{"formula": "α-cristobalite SiO2(101) with 4.9 single silanols per nm²", "case": "band of the bend of CH bonded to two C and Zr (mixed with the rock of CH3 bonded to N; the 3rd highest in wavenumber of 6 such; 2 modes per cell) at the reacting site after the step O-SiMe3* + ZrCp(NMe2)3 → O-Zr(C5H5)(NMe2)2* + SiMe3(NMe2) (earlier: SiMe3(NMe2) binds at O-H and loses NMe2 as HNMe2), 1.6 nm² cell", "xc": "rev-vdW-DF2", "remark": "such values missed their lab check in r2SCAN+rVV10; the product may have lower forms", "harmonic vibrational frequency (intensity-weighted average) [cm⁻¹]": 1064}